* monoclinic intermetallic CaPd3ZnAl (space group P2/m): PET-OMat-S (machine-learned potential) enthalpy of formation -0.72 eV per atom
* rhombohedral HgGeF6 (space group R-3): PET-MAD-S 1.6 (machine-learned potential) enthalpy of formation -2.29 eV per atom
* orthorhombic KLaPbSeTe2 (space group Cmcm): MACE-MPA-0 (machine-learned potential) enthalpy of formation -1.07 eV per atom
* monoclinic Hf4Ga3Si5 (hafnium gallium silicide) (space group Cm): r²SCAN enthalpy of formation -0.52 eV per atom
* Sc2InAlN4 (space group R-3m): r2SCAN+rVV10 (remark: doubtful: it includes the strain energy of another functional's geometry) enthalpy of formation -1.44 eV per atom
* tetragonal intermetallic Ti2NiAu (space group P4mm): HSE06 enthalpy of formation -0.36 eV per atom
* tetragonal intermetallic BaMgGa3 (space group I-4m2): r²SCAN enthalpy of formation -0.45 eV per atom
* rhombohedral CaSc2TiO6 (calcium scandium titanium oxide) (space group R-3): r2SCAN+rVV10 enthalpy of formation -3.61 eV per atom